DFT results

compound	space group	system	method	lowest optical phonon at the zone centre (negative if imaginary) [cm⁻¹]
MoPt₃Al₂	P4/mmm	fixed MoRh₃Al₂ cell	GGA-PBEsol	74.83
In₃Al₂P₂As₃	R3m	-1% biaxial strain parallel to (0001)	GGA-PBEsol	33.90